Calculated properties

At the HSE06 ΔSCF on r2SCAN+rVV10 geometries level, an I atom (bonded to Si of the surface; accepting an H bond from O) of reacted HI (split into I (on Si) and H (on Si)) on OH/H-terminated Si(100)-(2×1) (one of each per dimer, all OH on the same side of the dimer row) (areal coverage of 0.85 per square nanometer) (remark: not checked against measurements; the surface is metastable, as it has a lower form; other products may be lower) shows an I 3d5/2 XPS chemical shift referenced to the I atom bonded to H in the free HI molecule of -3.29 eV.
According to r²SCAN, the Co-Cl pair (Co on Cu's site and Cl on Cu's site) in Cu in Fm-3m (108-site supercell, 4.39 Å apart, on lattice sites 4.37 Å apart, sharing 2 host neighbours) (remark: a lower filling of the d orbitals may be missing) has a magnetic moment on the Co atom of 1.86 μB and a magnetic moment on the Cl atom of 0.00 μB.
At the PBEsol on r2SCAN geometries level, P interstitial in a-Ru50Ti50 (starting positions at the largest voids, after relaxation, mean over sites) (remark: the same calculation in r2SCAN missed its lab check; a learned potential made the glass; the glass settled further at some sites; single hops understate the barrier to diffusion) shows a lowest barrier for a single hop of 0.95 eV.
At the ωB97M-V/SMD//B3LYP-D4 with 12 explicit outer waters and a learned potential's vibrations level, the aqueous conversion of [Cd(HSO4)(H2O)5]⁺ (octahedral, singlet, ligand bound by 1 sulfuryl O, protonated at sulfuryl O) to [Cd(HSO4)(H2O)6]⁺ (capped octahedral, singlet, ligand bound by 1 sulfuryl O, protonated at sulfuryl O) (balanced by liquid water; ligand, in any protonation state: sulfate) (remark: not checked against measurements; unsure by about 10 kJ/mol) shows a standard ΔG at 25 °C of 7.0 kJ/mol.
According to B3LYP-D4/C-PCM, TS2 for aqueous cleavage of the Si-Si bond of Si(SiH3)F2-SiH3 (silicon cluster model) by OH⁻ (no further explicit waters, etchant at 1 mol/L, associative path; at this point: Si-Si breaks) has a Si–Si distance to the leaving group of 3.398 angstrom and a magnitude of the imaginary vibrational frequency of 91 1/cm.
According to r²SCAN, the vacancy-Mg pair (V(O)–Mg(Hf)) in monoclinic HfO2 in P21/c, #14 (3-coordinate O site, mean O–Hf bond length 2.08 Å, spin-only moments 0 μB (charge +2) and 1 μB (charge +1)) (remark: one charge is never the lowest (negative U); one vibration describes it poorly; the host also self-traps holes; from an extrapolated curve; such barriers missed their lab check, and real ones can be far lower) has a non-radiative hole-capture barrier by Marcus theory, starting from charge state +1 of 0.69 eV.
At the LDA on r2SCAN+rVV10 geometries level, an isolated slab of 6 cation layers cleaved from bulk rutile TiO2 (P42/mnm) along the (110) plane (2×1, bare, 1 Zn for Ti and 1 O vacancy per cell (38 Å²), dopants in the cation layer just beneath the outermost one) (remark: the same calculation in r2SCAN+rVV10 missed its lab check) shows a segregation energy from the film center, negative if favorable of 0.273 eV per Zn.
At the LAK on r2SCAN geometries level, a Ga atom (bonded to 4 O; 2.66 Å from the defect) at an O vacancy with one H 2.0 Å away (charge -1; as H on metal; the missing O was bonded to 2 Ga and 2 Zn; the metals nearest to the vacant site are Ga at 1.5 Å, Zn at 1.6 Å, Ga at 2.0 Å, Zn at 2.7 Å and Zn at 2.8 Å) in Ga-Zn-O in the amorphous phase (Ga:Zn at. ratio 2:1) (remark: such values missed their lab check; a learned potential made the glass; metals trap two of the electrons; the sign means little, as η is near 1) shows a ⁷¹Ga QCC (C_Q) of -12.0 MHz.
According to r2SCAN ΔSCF on r2SCAN+rVV10 geometries, a Cl atom (bonded to 3 Y of the surface) of reacted HCl (split into Cl (on Y) and H (on O)) on uncovered (111) face of Y2O3 in its bixbyite form (areal coverage of 0.52 per square nanometer) (remark: not checked against measurements; other products may be lower) has a Cl 2p3/2 XPS chemical shift referenced to the Cl atom bonded to H in the free HCl molecule of -4.01 eV, an initial-state component of the Cl 2p3/2 binding energy shift with respect to Cl bound to H in gaseous HCl of -1.55 eV and a Cl 2p3/2 BE shift due to final-state effects, referenced to Cl bound to H in HCl vapor of -2.46 eV.
According to r2SCAN with a full core hole, an O atom (of a hydroxyl; neighbours Zn at 2.12 Å (which has 4 O), In at 2.13 Å (5 O), In at 2.25 Å (6 O); H at 1.023 Å; 1.02 Å from the defect) at interstitial H (charge +1; as a hydroxyl; nearest metals In at 2.6 Å, In at 2.7 Å, In at 2.7 Å, Zn at 2.8 Å and In at 2.9 Å) in In-Zn-O in the amorphous phase (In:Zn at. ratio 2:1) (broadening of 1 eV, energy axis shifted so the ZnO peak matches experiment) (remark: such values missed their lab check; a learned potential made the glass; includes a lasting rearrangement of the glass) has an O K-edge absorption onset at a cross section of 0.25 Mb of 533.09 eV, an absorption-weighted mean photon energy ⟨E⟩ at the O K edge from 528 to 548 eV of 539.57 eV, an O K-edge XANES peak energy (peak 1 of 2) of 535.1 eV and an absorption peak position E_peak at the O K edge (peak 2 of 2) of 539.4 eV.
According to HISS + one-dimensional multiphonon theory with HSE06 coupling, Bi incorporated on the Al sublattice in alpha-Al2O3 in R-3c, #167 (overall spin moment 1 μB when the defect charge is +1, 0 μB when it is 0) (remark: such values missed their lab check badly, and real capture can be far faster) has a hole capture cross section by direct multiphonon emission at 300 K for the defect in charge state 0 of 1.6e-22 cm².
According to rev-vdW-DF2, the band of the bend of CH bonded to two C and Hf (mixed with the C-C stretch of CH bonded to two C and Hf; the 3rd highest in wavenumber of 6 such; 4 modes per cell) at the reacting site after the step O-H* + HfCp2Me2 → O-Hf(C5H5)2Me* + CH4 on α-cristobalite SiO2(101) with a single-silanol density of 4.9 nm⁻² (cell area 1.6 nm²) (remark: such values missed their lab check in r2SCAN+rVV10; the product may have lower forms) has a mean harmonic wavenumber weighted by IR intensity of 1054 1/cm.